ZrNi4In [F-43m, #216] | r2SCAN | K_0 180 GPa
YAuAs2 [P4/nmm, #129], spin-restricted | r2SCAN | cell volume per atom 20 A^3/atom
N2S4O4 [P1, #1] | r2SCAN+D4 | net magnetization 0.0 μB per atom
CaNiMnO5 [P-1] | r2SCAN+U | ρ 4.28 g/cc | E_compound − E_competing phases 12 meV atom⁻¹
MgNiF5 [P-1], double counting: following, kelvin: 600 | PBEsol+DMFT at 600 K | share of the density of states projected onto magnetic ions at the poorer gap edge in dynamical mean-field theory (0 if there is no gap or a wide band sets it) 90 %
ZrC [P63/mmc, #194] | r2SCAN | net magnetization 0.0 μB per atom
NaLi4GaS4 [I-4] | HSEsol | calculated E_g^dir 3.86 eV | ρ 2.25 g/cc
Cs2AuP [Cmcm, #63] | HSE06 | calculated VBM–CBM gap 1.4 eV